Simulation summary

Task: estimate the DFT (PBEsol) result for orthorhombic Sn₂SiGeO₈ [Pmmm, No. 47] (+1% uniaxial strain along [100]).
Answer: theoretical smallest direct gap 0.985 eV

Task: estimate the MACE-MPA-0 (machine-learned potential) result for cubic RuCrCoSi [F4̄3m, No. 216].
Answer: energy of formation -0.3 eV/atom

Q: What does MACE-MPA-0 (machine-learned potential) give for cubic AlN [Pa3̄, No. 205]?
A: The bulk modulus is 173 GPa.
In the lab, AlN (wurtzite, P63mc) shows a bulk modulus of 210 GPa (derived from measured elastic constants).

Task: estimate the DFT (PBE) result for orthorhombic Au₂PdIn [Pmmm, No. 47].
Answer: density of states within about 0.2 eV of the Fermi level 0.460 states/eV per atom, mean Fermi velocity 6.478 10⁵ m/s, shear modulus (Hill average) 30.55 GPa, Young's modulus (Hill average) 85.23 GPa, Poisson's ratio (Hill average) 0.395 and longitudinal speed of sound in a polycrystal 3.524 km/s

Q: What does DFT (PBE) give for TiBrCl [P4/nmm] (remark: without LO-TO splitting)?
A: The top optical phonon is 220 cm-1.

Q: What does DFT (PBEsol) give for ZnIn2GeO6 [I4/m] (remark: doubtful: the gap is so narrow that the bands may be inverted)?
A: The hole mass (harmonic mean over directions) is 0.730 m_e.

Q: What does DFT-LDA give for orthorhombic TiHfO₄ [Cmmm, No. 65] (+1.6% biaxial strain in the (001) plane)?
A: The volume is 11 Å³/atom.

Q: What does DFT (PBEsol) give for AgIn [P3m1]?
A: The lattice constant a is 3.118 Å, the lattice constant c is 9.674 Å, the density is 9.082 g/cm³ and the mean distance to the nearest neighbour is 2.895 Å.

Q: What does PET-OMat-S (machine-learned potential) give for BaTi2HfO6 [R3]?
A: The bulk modulus is 140 GPa.

Q: What does PBE+D3(BJ) give for trigonal ZrSnS₃Se [P3m1, No. 156]?
A: The energy of formation is -1.0 eV/atom.

Task: estimate the PET-MAD-S 1.6 (machine-learned potential) result for monoclinic PbSi₃ [C2/m, No. 12].
Answer: volume 24 Å³/atom

Task: estimate the DFT (PBEsol) result for LaSc2RuO6 [R3].
Answer: density 5.721 g/cm³, mean distance to the nearest neighbour 2.061 Å, lattice constant a 5.444 Å, lattice constant c 14.45 Å and mean distance from the Ru site to its 6 nearest neighbours 2.088 Å

Task: estimate the DFT-LDA result for LaScO3 [P3m1] (remark: doubtful: it includes the strain energy of another functional's geometry).
Answer: energy of formation -3.7 eV/atom

Task: estimate the PBE+D3 result for InAl3N4 [Pm] (+4.5% biaxial strain in the (001) plane).
Answer: mean electron mass 0.20 m_e

Q: What does HSE06@PBE give for monoclinic Mg₄CdZnAs₄ [Pm, No. 6]?
A: The theoretical band gap is 1.1 eV.

Task: estimate the PBE+D3(BJ) result for trigonal Mo₂V₂S₇Te [P3m1, No. 156] (+1% biaxial strain in the (0001) plane).
Answer: strain normal to the (0001) plane -0.657 %